DFT results

Q: What does PBE0-D3(BJ)/SMD//B3LYP-D4 give for the aqueous cleavage of the Si-O bond of Si(OH)3-OSiH3 (a cluster model of SiO2) by OH⁻ (1 further explicit water, etchant at 1 mol/L, associative path) (remark: this method missed its lab check; the change with temperature is unreliable; with so few waters the separated reactants lie too high, so the etchant seems too reactive)?
A: The log10 of the Eyring rate per bond in s⁻¹ (80 °C, 1 mol/L of etchant) is 4.7.

Task: estimate the r2SCAN+rVV10 result for a Cl atom (bonded to Si of the surface) of reacted GaCl3 (split into Cl2Ga (on Ni and Si) and Cl (on Si)) on clean NiSi(010) slab (Miller indices referred to the Pnma cell with b shortest) (θ = 0.89 nm⁻²) (remark: the thin slab distorts; the surface is metastable, as it has a lower form; other products may be lower).
Answer: bond length Cl-Si (to the surface) 2.08 Å and height above the adsorbate-free surface's top heavy atom 2.0 Å

Q: What does r2SCAN give for Ru on Ti's site in amorphous Ti42Si8N50 (mean over sites) (remark: not checked against measurements; a learned potential made the glass; some hops don't start from their lowest state; the electronic state varies in some hops; sites were chosen for an easy hop of the host's atom)?
A: The barrier to hop into a neighbouring Ti vacancy is 1.22 eV.

Task: estimate the HSE06 ΔSCF result for a Si atom (bonded to 1 H at 1.50 Å and 4 O at 1.68 to 1.76 Å; bonded to the added H; 3.2 Å into the amorphous SiO2 from the interface) at interstitial H (charge -1; 4.5 Å into the amorphous SiO2 from the interface) in a stack of (001)Si/SiO2 structure (model no. 3) (remark: atoms' shifts narrowly missed their lab check; one small model of the interface; the frozen core made Si's shifts 12% too large in test molecules).
Answer: core-level Si 2p binding-energy shift (relative to the same atom without the defect) -2.15 eV